Compound & Symmetry & System & Theory & Result \\
\hline
La$_2$Pd$_4$Ge$_3$Si & P$\bar{4}$m2, #115 & Pd-site Ag (site 1 of 3), 1 in 16 & DFT (PBEsol) & near-Fermi-level density of states (DOS, window half-width ≈ 0.4 eV) 0.512 states/eV per atom \\
Zr$_6$IrSn$_2$ & P$\bar{6}$2m, #189 & Sn-site Pb, 1 in 6 & MVS & near-Fermi-level density of states (DOS, window half-width ≈ 0.4 eV) 0.840 states/eV per atom \\
Ca2Rh6B & Fm-3m & neutral Rh-on-Ca antisite, 36-atom cell & r2SCAN meta-GGA & near-Fermi-level density of states (DOS, window half-width ≈ 0.4 eV) 0.805 states/eV per atom \\
SrYPb6 & Fm-3m & neutral Sr-on-Pb antisite, 32-atom cell & WC & near-Fermi-level density of states (DOS, window half-width ≈ 0.4 eV) 0.476 states/eV per atom \\
Ru$_3$RhPt$_2$ & P3m1, #156 & neutral Pt vacancy defect (next to 9 Pt and 3 Ru), 54-atom cell & r2SCAN meta-GGA & near-Fermi-level density of states (DOS, window half-width ≈ 0.4 eV) 1.006 states/eV per atom \\
Y4RhNi3 & Pmm2 & Pt substituting for Ni (site 1 of 3), 1 in 12 & r2SCAN meta-GGA & near-Fermi-level density of states (DOS, window half-width ≈ 0.4 eV) 0.669 states/eV per atom \\
Co$_6$HfZr$_2$Si$_6$ & I4/mmm, #139 & Co-site Ni (site 2 of 2), 16.7% Ni & LDA+SOC & near-Fermi-level density of states (DOS, window half-width ≈ 0.4 eV) 0.633 states/eV per atom; net spin magnetic moment per cell 0.101 μ_B; maximum atom-resolved spin moment 0.064 μ_B; largest magnitude of the atomic orbital moment μ$_L$ 0.005 μ_B \\
La$_6$Sb$_2$AsTe$_3$ & P$\bar{1}$, #2 & La-site K (next to 2 As, 1 Sb and 3 Te), 1 in 18 & r2SCAN meta-GGA & near-Fermi-level density of states (DOS, window half-width ≈ 0.4 eV) 0.397 states/eV per atom \\